{"formula": "monoclinic CoSCl", "sg": "C2/m", "xc": "rev-vdW-DF2", "mean distance from the Co site to its 8 nearest neighbours [Å]": 2.512}
{"formula": "monoclinic CoAu2Sn4", "sg": "C2/m", "xc": "r2SCAN meta-GGA", "mean distance from the Co site to its 8 nearest neighbours [Å]": 2.639}